{"compound": "RuPdB2", "space_group": "P-6m2", "method": "PBE", "volume [Å³ per atom]": 10.6}
{"compound": "K2TaMo5S6", "space_group": "Pm", "method": "r2SCAN+rVV10", "density [g/cm³]": 5.29, "energy above competing phases [meV/atom]": 74, "cohesive energy [eV/atom]": 5.11, "states at Fermi level [per eV per atom]": 0.20}
{"compound": "Rh3InN", "space_group": "Pm-3m", "method": "r2SCAN", "volume [Å³ per atom]": 13.7}
{"compound": "HfTa8", "space_group": "I4/mmm", "method": "r2SCAN", "formation energy [eV per atom]": 0.05}
{"compound": "TlInSe2", "space_group": "P63/mmc", "method": "r2SCAN+rVV10", "formation energy [eV per atom]": -0.64}
{"compound": "NaInCl2", "space_group": "P4/mmm", "method": "r2SCAN+rVV10", "remark": "without LO-TO splitting", "highest zone-center phonon frequency [cm⁻¹]": 100}
{"compound": "LuSF", "space_group": "P4/nmm", "method": "r2SCAN", "density [g/cm³]": 8.12, "energy above competing phases [meV/atom]": 16, "cohesive energy [eV/atom]": 5.92, "measured": "LuSF (hexagonal β, P63/mmc): density = 6.73 g/cm³ (X-ray density)"}
{"compound": "NaSrBrCl2", "space_group": "P63mc", "method": "PBEsol", "volume [Å³ per atom]": 30.1}
{"compound": "Na6MgCH4I8", "space_group": "F-43m", "method": "G0W0 from r2SCAN (with r2SCAN's spin-orbit coupling added)", "theoretical least direct gap by G0W0 with spin-orbit coupling [eV]": 5.68, "theoretical excess of the least direct gap over the band gap by G0W0 with spin-orbit coupling [eV]": 0.00}
{"compound": "LiIr", "space_group": "R3m", "method": "r2SCAN", "density [g/cm³]": 12.48, "energy above competing phases [meV/atom]": 25, "cohesive energy [eV/atom]": 4.61, "states at Fermi level [per eV per atom]": 0.60}
{"compound": "Li2ScIn", "space_group": "Fm-3m", "method": "PBE", "formation energy [eV per atom]": -0.27}
{"compound": "LiBaBS3", "space_group": "P21/c", "method": "HSE06", "theoretical least direct gap [eV]": 3.04}
{"compound": "NaTh2N3", "space_group": "Immm", "method": "PBEsol", "theoretical band gap [eV]": 0.99}
{"compound": "tetragonal CsAuCl3 perovskite", "space_group": "I4/mmm", "system": "gap: HSE06, wavelength: 589, thickness: 30", "method": "r2SCAN", "theoretical Kane energy of the transition across the least direct gap [eV]": 2.83}
{"compound": "Mn3GeS4", "space_group": "I4/mmm", "method": "r2SCAN+rVV10", "mean electron effective mass [electron masses]": 0.39}
{"compound": "Ce3Nd2O9", "space_group": "I-4m2", "method": "r2SCAN", "bulk modulus [GPa]": 148}
{"compound": "BiNiTe", "space_group": "P213", "method": "r2SCAN", "density [g/cm³]": 9.70, "energy above competing phases [meV/atom]": 18, "cohesive energy [eV/atom]": 3.21, "states at Fermi level [per eV per atom]": 0.55}
{"compound": "RbNa2BP2", "space_group": "I4/mmm", "method": "r2SCAN+rVV10", "density [g/cm³]": 2.17, "energy above competing phases [meV/atom]": 12, "cohesive energy [eV/atom]": 3.24}
{"compound": "BaTeI", "space_group": "P21/c", "method": "evGW0", "theoretical band gap [eV]": 1.67}
{"compound": "Mg2PdZn", "space_group": "Fm-3m", "system": "wavelength: 633, thickness: 10", "method": "PBEsol, for the best-conducting or the mean polarisation", "energy of the lowest plasmon for the best-conducting or the mean polarisation [eV]": 12.56}
{"compound": "Ca2ScNbO6", "space_group": "R3", "method": "r2SCAN", "volume [Å³ per atom]": 12.5}
{"compound": "GaGe2Br4F3", "space_group": "P-6m2", "method": "rev-vdW-DF2", "formation energy [eV per atom]": -1.22}
{"compound": "GdNiO3", "space_group": "R-3c", "method": "PBEsol, harmonic", "lowest optical phonon at Γ (negative if imaginary) by PBEsol [cm⁻¹]": 54, "highest phonon at Γ without the LO shift by PBEsol [cm⁻¹]": 607, "lowest phonon among the waves that double the cell (negative if imaginary) by PBEsol [cm⁻¹]": 57, "most imaginary phonon (negative, or 0 if there is none) by PBEsol [cm⁻¹]": 0, "top of the phonon spectrum by PBEsol [cm⁻¹]": 607, "mean phonon frequency by PBEsol [cm⁻¹]": 309}
{"compound": "RbIn4IBr4", "space_group": "P4", "method": "HSE06", "theoretical band gap [eV]": 2.20}
{"compound": "LiFe2NbO6", "space_group": "R3", "method": "r2SCAN+U", "largest atomic moment [μB]": 3.97, "magnetisation [T]": 0.00, "lead of parallel spins over the best other order [meV per magnetic atom]": -166}
{"compound": "RbPt3B", "space_group": "P6/mmm", "method": "r2SCAN, for the best-conducting or the mean polarisation", "energy of the lowest plasmon for the best-conducting or the mean polarisation [eV]": 10.16}
{"compound": "Ba3B2Se6", "space_group": "R-3c", "method": "HSE06", "theoretical band gap [eV]": 3.32}
{"compound": "Zr7Sn", "space_group": "P-6m2", "method": "r2SCAN", "formation energy [eV per atom]": -0.15}
{"compound": "CaIn2O4", "space_group": "C2/m", "method": "r2SCAN, averaged at 300 K", "mean hole mass [mₑ]": 1.91}
{"compound": "tetragonal TlInTe2", "space_group": "I4/mcm", "system": "temperature: 300, carriers: electrons, doping: 19", "method": "strained cells' stresses (r2SCAN+rVV10)", "longitudinal modulus, as AMSET was given it [GPa]": 48}
{"compound": "Ag3TeI", "space_group": "Pc", "method": "HSE06", "theoretical least direct gap [eV]": 1.81}
{"compound": "DyPt3Be2", "space_group": "P6/mmm", "method": "r2SCAN", "remark": "4f moments left out", "net magnetic moment [μB per atom]": 0.00}